Relaxed structures from a DFT study of an As vacancy near the interface of Al2O3 on As-terminated In0.5Ga0.5As(001)

They can include metastable forms and reference structures, such as a clean host or a free molecule. Learned potentials proposed many of the starting structures, and made any amorphous part.

A periodic cell (Al58As55Ga24H4In24O81, charge -4, net moment 1 μB), relaxed in r2SCAN:
246
Lattice="11.849 0 0 0 11.7451 0 -0.5169 -0.4714 31.2563" pbc="T T T"
As 4.023 4.677 0.085
As 1 0.631 0.254
As 8.191 7.623 0.275
As 8.486 1.737 0.387
As 10.653 4.649 0.397
H 5.239 5.539 0.373
As 0.648 6.352 0.489
As 3.562 9.291 0.6
As 9.741 9.522 0.653
In 6.057 2.622 1.292
In 11.806 2.595 1.617
In 5.877 8.621 1.553
Ga 2.771 11.399 1.623
Ga 8.779 11.532 1.823
Ga 2.65 5.614 1.867
Ga 9.053 5.758 1.88
In 11.797 8.454 1.916
As 4.309 1.238 2.909
As 7.428 4.187 3.018
As 4.263 7.061 3.152
As 7.373 10.027 3.234
As 10.245 1.19 3.27
As 1.494 3.989 3.283
As 1.508 10.006 3.303
As 10.211 7.123 3.515
Ga 2.999 2.602 4.612
Ga 8.77 2.682 4.585
In 5.818 5.541 4.619
In 5.755 11.557 4.614
Ga 2.916 8.509 4.678
In -0.04 5.499 4.803
Ga 8.737 8.582 4.796
In 11.76 11.445 4.791
As 1.602 1.176 6.14
As 7.418 1.215 6.098
As 4.286 4.064 6.146
As 4.249 10.018 6.132
As 10.107 4.07 6.167
As 1.559 7.049 6.172
As 7.369 7.036 6.151
As 10.141 9.999 6.238
In -0.068 2.618 7.605
Ga 2.905 5.554 7.607
Ga 8.763 5.581 7.628
In 5.816 8.532 7.644
Ga 8.771 11.492 7.631
In 5.869 2.634 7.673
In -0.079 8.49 7.673
Ga 2.903 11.447 7.651
As 4.271 1.153 9.128
As 10.164 1.176 9.082
As 1.516 4.119 9.059
As 7.417 4.15 9.141
As 4.24 7.016 9.092
As 10.146 7.007 9.104
As 1.531 9.982 9.113
As 7.436 9.992 9.088
Ga 2.886 2.668 10.55
Ga 8.816 2.661 10.572
In -0.104 5.529 10.592
Ga 2.88 8.465 10.583
Ga 8.777 8.492 10.585
In 5.884 11.442 10.63
In -0.086 11.456 10.584
In 5.795 5.593 10.673
As 1.513 1.234 11.995
As 7.465 1.222 12.038
As 1.483 7.01 12.046
As 4.304 9.886 12.023
As 10.189 9.94 12.005
As 10.204 4.041 12.068
As 4.202 4.074 12.111
As 7.429 7.039 12.111
Ga 2.901 11.434 13.332
Ga 8.96 -0.194 13.452
In -0.091 2.563 13.648
In 5.873 2.647 13.643
Ga 8.753 5.43 13.557
Ga 2.778 5.531 13.59
In -0.085 8.495 13.555
In 5.859 8.497 13.693
As 1.521 10.121 14.822
As 4.195 1.067 14.851
As 10.053 7.019 14.893
As 7.518 10.196 14.905
As 10.088 1.224 15.088
Ga 7.253 4.239 15.135
As 4.119 6.986 15.074
As 1.414 4.116 15.199
Ga 8.873 8.691 16.332
Ga 2.945 8.817 16.341
In 5.927 -0.094 16.488
Ga 2.796 2.35 16.451
In -0.106 11.451 16.483
In 11.542 5.697 16.599
In 5.743 5.617 16.734
H 8.68 1.198 17.387
As 7.352 1.927 17.491
As 0.834 7.924 17.537
As 6.617 8.002 17.584
As 2.052 0.466 17.832
As 4.458 3.433 17.911
As 10.719 9.418 17.92
As 4.763 9.702 17.899
As 9.921 4.604 18.375
H 1.145 7.664 19
Al 2.907 4.058 19.469
O 9.567 -0.152 19.713
O 1.345 4.793 19.81
Al 7.399 1.894 19.931
O -0.055 2.086 19.913
Al -0.243 3.893 19.902
O 6.908 5.977 19.918
Al 8.692 5.836 20.047
Al 6.903 7.917 19.97
Al 1.5 1.139 20.077
O 6.894 9.68 20.266
O 4.395 0.475 20.354
Al 10.316 1.217 20.376
O 9.031 2.451 20.501
O 8.723 7.62 20.516
Al 8.25 10.792 20.461
Al 5.511 10.909 20.482
Al 4.47 2.143 20.558
O 3.777 5.261 20.58
O 7.03 0.309 20.715
O 2.63 2.61 20.709
O 6.108 2.923 20.672
Al 5.459 5.799 20.892
Al 2.088 5.95 21.068
O 5.409 7.566 21.117
O 1.023 -0.003 21.305
O 2.565 7.634 21.418
O 0.328 6.464 21.632
O 11.162 3.823 21.706
O 8.754 5.041 21.685
Al 9.738 8.408 21.774
O 11.46 8.981 21.866
O 9.059 10.077 21.913
Al 9.246 3.363 22.048
Al 4.105 8.399 21.992
O 4.66 10.12 21.964
O 10.411 0.994 22.209
O 4.398 2.754 22.436
Al 6.144 3.365 22.433
O 6.202 5.179 22.434
Al 0.999 7.944 22.393
Al 0.57 10.489 22.363
O 1.971 4.87 22.529
Al 2.694 3.266 22.609
O 7.747 2.597 22.703
Al 0.163 5.063 22.655
Al 7.866 5.967 22.949
O 1.836 9.496 23.049
Al 9.707 11.264 23.033
O 9.21 7.264 23.064
Al 11.386 2.097 23.245
O 1.243 2.537 23.272
Al 4.744 11.064 23.52
O 10.006 3.11 23.74
O 4.037 7.79 23.705
O 11.281 10.882 23.747
O 5.832 0.81 23.762
O 8.423 0.109 24.049
O 3.474 0.6 24.085
Al 7.384 1.571 24.089
O 1.18 7.381 24.089
O 6.06 3.197 24.316
O 11.394 5.255 24.325
O 7.006 7.107 24.256
O 6.08 10.078 24.327
Al 4.579 2.024 24.421
O 8.231 4.935 24.429
Al 2.524 8.65 24.541
O 3.2 3.361 24.603
Al 8.716 7.721 24.723
Al 5.316 7.231 24.775
O 8.969 9.405 24.763
O 3.707 10.051 24.805
O -0.068 1.516 24.913
Al 9.886 4.421 24.943
Al 7.672 10.477 24.946
Al 1.498 2.48 25.142
Al 6.608 4.656 25.128
Al -0.201 -0.155 25.322
O 5.055 5.529 25.293
Al 0.781 6.146 25.305
Al 2.945 -0.223 25.621
Al 3.53 4.671 25.794
O 7.791 1.703 25.899
O 2.442 5.992 25.916
Al 5.25 9.931 25.943
O 1.263 10.819 25.875
O 9.517 6.878 26.004
O 2.382 1.373 26.244
O 0.943 3.777 26.184
O 4.884 2.047 26.284
O 5.255 8.169 26.283
O 2.189 8.535 26.304
O 10.299 0.16 26.461
O 9.794 3.531 26.471
Al 9.449 1.748 26.612
O 6.992 10.351 26.581
O 6.766 4.122 26.781
O 4.323 11.178 26.846
Al 6.474 2.365 26.907
O 0.261 6.793 26.871
Al 10.545 7.587 27.228
O 11.084 9.296 27.241
Al 1.074 9.636 27.31
O 3.381 3.922 27.447
Al 2.093 7.07 27.45
Al 3.41 2.098 27.504
Al 1.073 3.734 27.927
Al 10.567 10.882 27.933
Al 5.161 7.694 28.011
O 3.775 6.624 28.21
Al 7.617 10.089 28.222
Al 9.641 3.767 28.329
Al 6.702 4.922 28.347
O 0.409 11.184 28.344
O 9.29 2.001 28.376
O 6.543 6.658 28.394
O 8.335 8.529 28.365
O 6.798 2.135 28.623
O 1.754 2.176 28.586
O 11.316 4.168 28.646
O 1.615 5.401 28.648
O 1.716 8.524 28.64
O 8.989 11.167 28.647
Al 4.687 11.287 28.608
O 4.667 9.233 28.742
O 8.413 4.985 28.767
O 10.316 6.822 28.837
O 4.355 1.401 28.854
Al 3.537 5.006 28.964
O 6.48 11.254 28.997
Al 8.4 6.92 29.087
O 5.312 4.233 29.151
O 2.925 11.08 29.172
Al 1.499 0.498 29.339
Al 7.953 0.847 29.263
Al -0.117 5.783 29.339
Al 3.028 9.319 29.563
Al 5.415 2.511 29.771
H 9.593 9.338 30.477

A periodic cell (Al58As55Ga24H4In24O81, charge -4, net moment 1 μB), relaxed in r2SCAN:
246
Lattice="11.849 0 0 0 11.7451 0 -0.5169 -0.4714 31.2563" pbc="T T T"
As 4.024 4.676 0.082
As 1.004 0.629 0.253
As 8.194 7.619 0.276
As 8.486 1.732 0.388
As 10.655 4.641 0.398
H 5.241 5.534 0.373
As 0.648 6.346 0.489
As 3.564 9.288 0.597
As 9.743 9.517 0.656
In 6.061 2.619 1.294
In 11.81 2.589 1.621
In 5.878 8.617 1.554
Ga 2.774 11.394 1.624
Ga 8.781 11.527 1.826
Ga 2.651 5.607 1.868
Ga 9.055 5.751 1.882
In 11.799 8.447 1.919
As 4.312 1.233 2.912
As 7.431 4.18 3.024
As 4.265 7.055 3.153
As 7.375 10.021 3.238
As 10.248 1.183 3.273
As 1.497 3.983 3.286
As 1.511 10 3.306
As 10.213 7.115 3.518
Ga 3.002 2.595 4.616
Ga 8.774 2.672 4.592
In 5.819 5.535 4.624
In 5.757 11.552 4.618
Ga 2.919 8.502 4.682
In -0.037 5.492 4.808
Ga 8.739 8.574 4.799
In 11.763 11.437 4.796
As 1.605 1.169 6.145
As 7.423 1.203 6.107
As 4.253 10.01 6.137
As 4.289 4.057 6.152
As 10.112 4.062 6.173
As 1.563 7.041 6.18
As 7.372 7.029 6.157
As 10.145 9.988 6.244
In -0.064 2.61 7.613
Ga 2.908 5.545 7.617
Ga 8.765 5.572 7.635
Ga 8.773 11.476 7.644
In 5.874 2.627 7.678
In -0.078 8.479 7.683
In 5.819 8.526 7.652
Ga 2.906 11.44 7.656
As 4.276 1.145 9.133
As 10.166 1.167 9.088
As 1.519 4.111 9.071
As 7.421 4.142 9.149
As 4.246 7.007 9.099
As 10.147 6.995 9.115
As 1.536 9.973 9.118
As 7.442 9.973 9.108
Ga 2.894 2.659 10.558
Ga 8.82 2.651 10.58
In -0.106 5.517 10.608
Ga 2.884 8.455 10.59
Ga 8.777 8.462 10.613
In -0.083 11.446 10.586
In 5.889 11.436 10.637
In 5.803 5.59 10.683
As 1.519 1.221 11.996
As 7.464 1.221 12.047
As 4.311 9.875 12.028
As 10.192 9.93 12.009
As 10.201 4.029 12.085
As 4.206 4.074 12.119
As 1.484 7.003 12.054
As 7.441 6.995 12.155
Ga 2.905 11.422 13.334
Ga 8.966 -0.199 13.45
In -0.079 2.556 13.647
Ga 8.744 5.36 13.638
Ga 2.782 5.529 13.601
In -0.087 8.485 13.563
In 5.879 2.664 13.655
In 5.867 8.486 13.698
As 4.19 1.073 14.84
As 1.523 10.114 14.826
As 10.05 7.011 14.904
As 7.531 10.189 14.905
As 10.104 1.21 15.084
As 4.119 6.992 15.085
As 1.418 4.111 15.206
Ga 7.287 4.117 15.273
Ga 8.881 8.688 16.346
Ga 2.951 8.826 16.353
In 5.942 -0.074 16.453
Ga 2.798 2.343 16.457
In -0.098 11.444 16.489
In 11.554 5.702 16.601
In 5.752 5.629 16.726
H 8.708 1.294 17.314
As 7.361 1.98 17.447
As 0.844 7.927 17.549
As 6.621 8.016 17.587
As 2.056 0.461 17.837
As 4.456 3.433 17.914
As 10.729 9.419 17.932
As 4.783 9.736 17.896
As 9.929 4.617 18.376
H 1.153 7.665 19.012
Al 2.907 4.062 19.47
O 9.562 -0.135 19.688
O 1.346 4.8 19.808
Al 7.402 1.925 19.902
O -0.052 2.092 19.907
Al -0.24 3.898 19.9
O 6.911 5.983 19.914
Al 8.694 5.844 20.046
Al 6.905 7.924 19.972
Al 1.504 1.143 20.078
O 6.894 9.686 20.274
O 4.383 0.483 20.361
Al 10.317 1.225 20.366
Al 8.248 10.806 20.441
Al 4.469 2.152 20.55
O 9.032 2.462 20.488
O 8.724 7.627 20.513
Al 5.499 10.912 20.456
O 7.023 0.327 20.646
O 3.777 5.266 20.578
O 2.626 2.617 20.71
O 6.109 2.936 20.66
Al 5.46 5.803 20.888
Al 2.089 5.956 21.066
O 5.409 7.57 21.113
O 1.021 0.004 21.306
O 2.565 7.64 21.416
O 0.328 6.469 21.629
O 11.164 3.825 21.704
O 8.757 5.047 21.683
Al 9.736 8.42 21.769
O 11.459 8.987 21.864
O 9.062 10.095 21.895
Al 9.246 3.366 22.041
Al 4.106 8.404 21.988
O 4.658 10.125 21.955
O 10.408 1.002 22.198
O 4.402 2.764 22.43
Al 6.146 3.371 22.424
O 6.205 5.185 22.43
Al 0.998 7.948 22.392
Al 0.57 10.494 22.361
O 1.971 4.875 22.527
Al 2.696 3.272 22.605
O 7.748 2.599 22.693
Al 0.163 5.068 22.651
Al 7.869 5.974 22.947
O 1.835 9.501 23.048
Al 9.705 11.271 23.028
O 9.212 7.273 23.059
Al 11.388 2.101 23.237
O 1.245 2.541 23.269
Al 4.744 11.069 23.509
O 10.005 3.11 23.734
O 4.038 7.794 23.702
O 11.281 10.892 23.742
O 5.833 0.816 23.751
O 8.422 0.12 24.042
O 3.475 0.606 24.079
Al 7.382 1.581 24.084
O 1.18 7.384 24.086
O 6.065 3.2 24.31
O 11.392 5.258 24.322
O 7.009 7.115 24.25
O 6.079 10.086 24.32
Al 4.581 2.029 24.414
O 8.233 4.94 24.427
Al 2.525 8.654 24.537
O 3.202 3.367 24.599
Al 8.718 7.734 24.716
O 8.97 9.419 24.744
Al 5.318 7.235 24.771
O 3.707 10.056 24.799
O -0.068 1.523 24.908
Al 9.887 4.419 24.937
Al 7.671 10.487 24.938
Al 1.498 2.485 25.138
Al 6.61 4.659 25.125
Al -0.201 -0.148 25.318
O 5.059 5.534 25.288
Al 0.782 6.147 25.302
Al 2.946 -0.217 25.615
Al 3.533 4.676 25.79
O 7.79 1.707 25.896
O 2.445 5.997 25.912
Al 5.251 9.936 25.937
O 1.263 10.825 25.871
O 9.514 6.897 26.003
O 2.383 1.378 26.239
O 0.945 3.783 26.181
O 4.885 2.051 26.278
O 5.256 8.174 26.279
O 2.19 8.541 26.301
O 10.3 0.165 26.457
O 9.795 3.534 26.467
Al 9.448 1.752 26.609
O 6.994 10.354 26.575
O 6.767 4.125 26.778
O 4.324 11.182 26.841
Al 6.474 2.368 26.906
O 0.262 6.797 26.867
Al 10.549 7.592 27.225
O 11.085 9.302 27.24
Al 1.076 9.643 27.307
O 3.383 3.927 27.442
Al 2.094 7.076 27.446
Al 3.41 2.104 27.498
Al 1.073 3.739 27.924
Al 10.568 10.888 27.931
Al 5.163 7.699 28.007
O 3.776 6.63 28.207
Al 7.616 10.095 28.219
Al 9.641 3.771 28.325
Al 6.703 4.926 28.344
O 0.41 11.19 28.34
O 9.289 2.006 28.373
O 6.543 6.662 28.39
O 8.329 8.536 28.37
O 6.798 2.142 28.623
O 1.754 2.181 28.582
O 11.316 4.173 28.643
O 1.615 5.405 28.645
O 1.717 8.53 28.637
O 8.989 11.172 28.643
Al 4.687 11.292 28.603
O 4.669 9.238 28.738
O 4.355 1.406 28.849
O 8.414 4.989 28.763
O 10.317 6.827 28.834
Al 3.537 5.011 28.961
O 6.48 11.261 28.991
O 5.312 4.239 29.148
Al 8.4 6.924 29.085
O 2.926 11.084 29.17
Al 1.501 0.503 29.337
Al 7.953 0.852 29.262
Al -0.116 5.787 29.338
Al 3.03 9.322 29.561
Al 5.411 2.517 29.77
H 9.596 9.335 30.481

A periodic cell (Al58As55Ga24H4In24O81, charge -3), relaxed in r2SCAN:
246
Lattice="11.849 0 0 0 11.7451 0 -0.5169 -0.4714 31.2563" pbc="T T T"
As 0.94 0.693 0.219
As 7.956 2.05 0.212
As 4.137 4.659 0.185
As 8.13 7.707 0.245
As 10.648 4.762 0.384
H 5.244 5.678 0.402
As 0.666 6.442 0.489
As 3.476 9.3 0.621
As 9.625 9.661 0.624
In 11.809 2.699 1.577
In 5.797 8.67 1.564
Ga 2.657 11.411 1.606
In 5.734 2.879 1.671
Ga 8.541 11.705 1.73
Ga 9.013 5.874 1.842
Ga 2.63 5.65 1.897
In 11.7 8.547 1.891
As 4.13 1.233 3.006
As 10.101 1.315 3.11
As 7.401 4.353 3.099
As 4.202 7.119 3.176
As 7.283 10.116 3.201
As 1.438 4.05 3.301
As 1.41 10.067 3.304
As 10.149 7.207 3.507
Ga 8.707 2.758 4.581
Ga 2.874 2.649 4.685
In 5.738 5.646 4.7
Ga 2.83 8.569 4.682
In 11.608 11.547 4.689
In 5.686 11.597 4.657
In 11.74 5.574 4.8
Ga 8.674 8.671 4.782
As 1.457 1.212 6.132
As 7.36 1.287 6.086
As 4.165 10.062 6.141
As 4.213 4.111 6.163
As 10.05 4.131 6.158
As 1.493 7.107 6.173
As 7.318 7.138 6.169
As 10.074 10.089 6.21
In 11.703 2.683 7.629
Ga 2.84 5.611 7.618
Ga 8.704 5.642 7.627
Ga 2.804 11.494 7.644
Ga 8.707 11.563 7.627
In 5.808 2.688 7.685
In 5.746 8.604 7.674
In 11.704 8.567 7.657
As 4.197 1.194 9.106
As 10.101 1.225 9.088
As 1.459 4.172 9.059
As 7.365 4.204 9.135
As 4.182 7.062 9.094
As 10.094 7.07 9.086
As 1.464 10.029 9.116
As 7.382 10.068 9.083
Ga 2.831 2.712 10.545
Ga 8.759 2.709 10.575
In -0.155 5.592 10.586
Ga 2.824 8.509 10.587
Ga 8.728 8.559 10.568
In -0.142 11.508 10.596
In 5.817 11.497 10.63
In 5.741 5.636 10.675
As 1.471 1.276 11.995
As 7.418 1.26 12.033
As 1.44 7.05 12.046
As 4.256 9.924 12.017
As 10.144 9.978 12.006
As 4.16 4.101 12.102
As 10.166 4.084 12.052
As 7.381 7.107 12.076
Ga 2.863 11.472 13.333
Ga 8.913 -0.16 13.456
Ga 8.725 5.515 13.491
In 5.834 2.675 13.643
Ga 2.744 5.56 13.581
In -0.123 8.534 13.56
In -0.133 2.603 13.651
In 5.816 8.535 13.693
As 1.496 10.148 14.823
As 4.178 1.082 14.852
As 10.025 7.039 14.887
As 7.478 10.22 14.906
Ga 7.2 4.361 15.032
As 10.048 1.259 15.087
As 4.092 7.001 15.065
As 1.394 4.141 15.19
Ga 8.837 8.708 16.319
Ga 2.917 8.829 16.344
Ga 2.781 2.371 16.443
In 5.887 -0.096 16.518
In -0.136 11.479 16.479
In 11.523 5.709 16.588
In 5.712 5.62 16.737
H 8.651 1.085 17.434
As 7.355 1.876 17.522
As 0.801 7.94 17.525
As 6.599 7.993 17.582
As 2.049 0.473 17.813
As 4.476 3.421 17.891
As 10.685 9.436 17.903
As 4.742 9.682 17.912
As 9.952 4.565 18.364
H 1.107 7.678 18.989
Al 2.944 4.034 19.473
O 9.601 -0.176 19.734
O 1.383 4.773 19.818
Al 7.425 1.854 19.95
O -0.018 2.071 19.915
Al -0.206 3.879 19.901
O 6.936 5.949 19.91
Al 8.722 5.803 20.025
Al 6.931 7.887 19.963
Al 1.53 1.116 20.072
O 6.922 9.653 20.256
O 4.427 0.444 20.353
Al 10.35 1.205 20.367
O 9.063 2.43 20.497
O 8.755 7.586 20.506
Al 8.281 10.758 20.462
Al 5.545 10.881 20.492
Al 4.5 2.107 20.573
O 3.816 5.227 20.592
O 2.67 2.583 20.718
O 6.13 2.892 20.682
O 7.066 0.273 20.756
Al 5.495 5.767 20.894
Al 2.129 5.916 21.082
O 5.45 7.533 21.131
O 1.058 -0.035 21.294
O 2.601 7.6 21.43
O 11.201 3.802 21.708
O 8.795 5.008 21.661
O 0.368 6.428 21.657
Al 9.774 8.367 21.766
O -0.35 8.941 21.866
O 9.096 10.032 21.909
Al 9.296 3.338 22.045
Al 4.14 8.368 21.997
O 4.697 10.089 21.97
O 10.451 0.983 22.205
Al 0.617 10.452 22.348
Al 6.183 3.33 22.442
O 6.246 5.146 22.439
Al 1.036 7.909 22.408
O 4.433 2.709 22.459
O 2.015 4.832 22.542
Al 2.726 3.226 22.619
O 7.792 2.565 22.693
Al 0.211 5.022 22.671
Al 7.914 5.923 22.923
Al 9.764 11.242 22.986
O 9.217 7.235 23.063
O 1.878 9.467 23.052
Al 11.424 2.067 23.262
O 1.279 2.491 23.29
Al 4.79 11.025 23.524
O 10.055 3.09 23.747
O 4.067 7.767 23.714
O 11.321 10.849 23.729
O 5.885 0.774 23.754
O 8.473 0.02 24.022
Al 7.462 1.495 24.039
O 3.52 0.558 24.091
O 1.212 7.366 24.116
O 6.096 3.186 24.327
O -0.388 5.215 24.348
O 7.03 7.004 24.322
O 6.122 10.024 24.329
Al 4.62 1.991 24.396
O 8.29 4.896 24.395
Al 2.561 8.63 24.548
O 3.225 3.313 24.614
Al 8.754 7.628 24.749
Al 5.329 7.207 24.797
O 9.004 9.304 24.843
O 3.754 10.017 24.819
O -0.041 1.476 24.934
Al 7.725 10.403 24.938
Al 9.93 4.412 24.952
Al 6.636 4.704 25.067
Al 1.544 2.427 25.166
Al -0.162 -0.208 25.311
O 5.048 5.507 25.278
Al 0.816 6.135 25.332
Al 2.99 -0.263 25.63
O 7.902 1.699 25.811
Al 3.56 4.622 25.798
O 1.303 10.764 25.867
O 2.467 5.937 25.953
O 9.605 6.766 25.996
Al 5.297 9.9 25.952
O 1.002 3.701 26.236
O 2.429 1.318 26.272
O 4.927 1.979 26.251
O 5.286 8.139 26.314
O 2.241 8.484 26.316
O 10.342 0.103 26.46
O 9.852 3.511 26.477
Al 9.535 1.722 26.58
O 7.036 10.334 26.578
Al 6.541 2.381 26.724
O 6.795 4.146 26.725
O 0.312 6.737 26.936
O 4.359 11.125 26.873
Al 10.576 7.538 27.243
O 11.129 9.244 27.252
Al 1.119 9.583 27.308
Al 3.5 2.038 27.509
O 3.498 3.863 27.451
Al 2.154 7.024 27.471
Al 10.621 10.839 27.932
Al 1.11 3.661 27.97
Al 5.195 7.651 28.039
Al 7.676 10.035 28.203
Al 9.688 3.73 28.316
Al 6.747 4.875 28.322
O 3.828 6.553 28.257
O 8.398 8.47 28.312
O 0.465 11.132 28.345
O 9.377 1.949 28.366
O 6.891 2.052 28.395
O 6.578 6.611 28.41
O 1.842 2.131 28.617
O 1.765 8.478 28.649
Al 4.743 11.23 28.628
O 11.358 4.12 28.677
O 1.692 5.294 28.708
O 9.041 11.123 28.665
O 8.451 4.936 28.758
O 4.698 9.182 28.79
O 4.451 1.351 28.887
O 10.342 6.774 28.851
Al 3.611 4.904 28.965
O 6.542 11.184 28.998
Al 8.433 6.876 29.081
Al 7.992 0.819 29.161
O 5.424 4.123 29.202
O 2.975 11.055 29.204
Al 1.544 0.46 29.337
Al -0.069 5.746 29.33
Al 3.052 9.292 29.583
Al 5.668 2.374 29.676
H 9.542 9.389 30.452

A periodic cell (Al58As55Ga24H4In24O81, charge -2, net moment 1 μB), relaxed in r2SCAN:
246
Lattice="11.849 0 0 0 11.7451 0 -0.5169 -0.4714 31.2563" pbc="T T T"
As 0.929 0.708 0.217
As 7.949 2.063 0.215
As 4.134 4.681 0.192
As 8.124 7.728 0.246
As 10.648 4.797 0.392
H 5.241 5.703 0.398
As 0.669 6.47 0.492
As 3.467 9.321 0.626
As 9.616 9.683 0.623
In 11.805 2.724 1.567
In 5.793 8.694 1.556
Ga 2.651 11.436 1.6
Ga 8.53 -0.016 1.727
In 5.729 2.907 1.67
Ga 9.009 5.906 1.847
Ga 2.627 5.677 1.898
In 11.696 8.577 1.885
As 4.121 1.263 3.004
As 10.093 1.345 3.104
As 7.396 4.383 3.099
As 4.197 7.15 3.175
As 7.272 10.142 3.199
As 1.43 4.076 3.296
As 1.404 10.097 3.302
As 10.144 7.243 3.508
Ga 8.701 2.79 4.571
In 5.676 11.628 4.646
Ga 2.864 2.679 4.677
In 5.733 5.681 4.694
Ga 2.824 8.599 4.674
In 11.6 11.58 4.677
In 11.733 5.604 4.787
Ga 8.666 8.709 4.774
As 1.444 1.245 6.129
As 7.349 1.321 6.077
As 4.153 10.098 6.136
As 4.202 4.147 6.155
As 10.04 4.169 6.151
As 1.483 7.138 6.165
As 7.307 7.181 6.166
As 10.063 10.13 6.205
In 11.688 2.718 7.615
Ga 2.832 5.646 7.601
Ga 8.694 5.686 7.609
In 11.694 8.604 7.633
Ga 2.79 11.528 7.629
Ga 8.696 11.608 7.614
In 5.797 2.724 7.665
In 5.737 8.651 7.666
As 1.446 4.209 9.046
As 4.185 1.234 9.093
As 10.083 1.269 9.088
As 7.353 4.242 9.116
As 4.172 7.101 9.08
As 10.079 7.119 9.07
As 1.448 10.066 9.104
As 7.367 10.127 9.084
Ga 2.805 2.735 10.515
Ga 8.721 8.615 10.544
Ga 8.745 2.768 10.56
In -0.171 5.637 10.554
In 5.74 5.681 10.644
Ga 2.812 8.548 10.559
In -0.157 11.545 10.576
In 5.798 11.557 10.63
As 1.45 1.314 11.984
As 10.157 4.133 12.038
As 1.415 7.098 12.017
As 7.373 7.159 12.047
As 4.239 9.965 11.997
As 10.121 10.034 12.001
As 7.415 1.327 12.055
As 4.13 4.156 12.063
Ga 2.834 11.497 13.305
Ga 8.897 -0.121 13.473
Ga 2.693 5.587 13.534
Ga 8.745 5.604 13.451
In -0.141 8.578 13.535
In -0.161 2.637 13.631
In 5.698 2.662 13.601
In 5.817 8.59 13.655
As 1.475 10.18 14.812
As 4.141 1.064 14.872
Ga 7.177 4.408 14.913
As 10.038 7.075 14.886
As 7.462 10.25 14.909
As 4.052 7.053 14.971
As 10.041 1.296 15.096
As 1.362 4.178 15.16
Ga 8.836 8.732 16.298
Ga 2.897 8.848 16.323
Ga 2.738 2.419 16.401
In -0.144 -0.235 16.484
In 5.869 -0.101 16.546
In 11.511 5.723 16.6
In 5.5 5.635 16.697
H 8.625 1.049 17.452
As 7.343 1.864 17.54
As 6.613 7.943 17.544
As 0.793 7.958 17.514
As 2.059 0.51 17.796
As 4.462 3.428 17.821
As 10.677 9.458 17.895
As 4.738 9.627 17.885
As 9.95 4.551 18.355
H 1.111 7.716 18.977
Al 2.968 4.009 19.474
O 9.602 -0.176 19.721
O 1.401 4.749 19.806
O -0.017 2.064 19.913
Al -0.198 3.873 19.895
O 6.934 5.936 19.895
Al 6.934 7.871 19.946
Al 7.415 1.838 19.97
Al 8.719 5.791 20.023
Al 1.528 1.111 20.068
O 6.93 9.644 20.209
O 4.437 0.407 20.336
Al 10.348 1.201 20.37
O 9.057 2.423 20.497
O 8.756 7.577 20.491
Al 8.293 10.745 20.451
Al 5.569 10.864 20.519
O 3.828 5.209 20.579
Al 4.49 2.044 20.687
O 2.698 2.563 20.705
O 6.1 2.861 20.696
O 7.075 0.254 20.779
Al 5.5 5.761 20.891
Al 2.136 5.9 21.071
O 5.456 7.53 21.117
O 1.067 -0.048 21.282
O 2.612 7.584 21.419
O 0.378 6.417 21.639
O 11.196 3.808 21.692
O 8.787 5.001 21.656
Al 9.778 8.353 21.759
O -0.345 8.931 21.856
O 9.099 10.018 21.896
Al 9.299 3.336 22.045
Al 4.146 8.356 21.998
O 4.718 10.075 21.978
O 10.453 0.968 22.203
Al 0.624 10.442 22.342
O 6.244 5.139 22.431
Al 1.046 7.899 22.395
O 4.426 2.684 22.485
Al 6.186 3.328 22.457
O 2.017 4.826 22.537
O 7.792 2.56 22.692
Al 2.727 3.232 22.676
Al 0.209 5.018 22.664
Al 7.913 5.915 22.926
O 1.89 9.456 23.037
Al 9.766 11.22 22.988
O 9.217 7.225 23.054
Al 11.419 2.045 23.273
O 1.271 2.482 23.295
Al 4.797 11.011 23.539
O 10.06 3.085 23.74
O 4.073 7.756 23.712
O 11.328 10.837 23.724
O 5.889 0.768 23.754
O 8.477 0.012 24.019
Al 7.469 1.486 24.039
O 3.526 0.546 24.097
O 1.213 7.36 24.104
O 6.093 3.184 24.329
O -0.387 5.21 24.342
O 7.032 6.994 24.32
O 6.128 10.017 24.338
Al 4.625 1.975 24.415
O 8.29 4.883 24.392
Al 2.562 8.621 24.546
O 3.221 3.308 24.615
Al 8.757 7.624 24.743
Al 5.331 7.199 24.802
O 9.011 9.301 24.823
O 3.758 10.005 24.822
O -0.047 1.458 24.941
Al 7.731 10.398 24.945
Al 9.933 4.407 24.953
Al 6.639 4.699 25.078
Al 1.531 2.412 25.181
Al -0.167 -0.228 25.315
O 5.048 5.5 25.281
Al 0.811 6.139 25.327
Al 2.992 -0.276 25.636
O 7.902 1.692 25.809
Al 3.559 4.618 25.804
O 2.459 5.926 25.949
O 1.304 10.753 25.866
O 9.605 6.761 25.989
Al 5.304 9.89 25.961
O 0.991 3.685 26.244
O 2.432 1.308 26.274
O 4.928 1.974 26.257
O 5.29 8.13 26.318
O 2.238 8.472 26.312
O 10.335 0.088 26.46
O 9.851 3.502 26.475
Al 9.535 1.712 26.584
O 7.044 10.324 26.583
Al 6.544 2.373 26.73
O 6.796 4.138 26.732
O 0.307 6.734 26.93
O 4.364 11.117 26.874
Al 10.57 7.532 27.243
O 11.126 9.238 27.249
Al 1.116 9.573 27.308
Al 3.496 2.032 27.517
O 3.496 3.857 27.453
Al 2.148 7.014 27.471
Al 10.618 10.83 27.937
Al 1.102 3.654 27.977
Al 5.192 7.643 28.044
Al 7.678 10.027 28.211
Al 9.684 3.725 28.314
Al 6.744 4.869 28.33
O 3.825 6.544 28.254
O 8.403 8.462 28.308
O 0.463 11.125 28.345
O 9.376 1.943 28.367
O 6.891 2.042 28.399
O 6.576 6.605 28.418
O 1.842 2.125 28.618
O 1.763 8.469 28.648
Al 4.742 11.223 28.632
O 11.352 4.112 28.686
O 1.685 5.289 28.709
O 9.041 11.117 28.673
O 8.449 4.929 28.764
O 4.695 9.175 28.793
O 4.449 1.344 28.891
O 10.339 6.766 28.851
Al 3.607 4.898 28.967
O 6.542 11.177 29.004
Al 8.432 6.87 29.084
Al 7.992 0.813 29.167
O 5.419 4.114 29.206
O 2.971 11.05 29.2
Al 1.54 0.455 29.336
Al -0.076 5.741 29.337
Al 3.046 9.288 29.581
Al 5.667 2.366 29.677
H 9.528 9.41 30.45
